Simulation summary

At the OFR2 level, cubic Li₂Ti₃TaO₈ in P4₃32, No. 212 (remark: doubtful: it includes the strain energy of another functional's geometry) shows a formation energy of -2.83 eV/atom.
According to SCAN, MgCd5Se3Te3 in Pm (remark: doubtful: it includes the strain energy of another functional's geometry) has a formation energy of -0.68 eV/atom.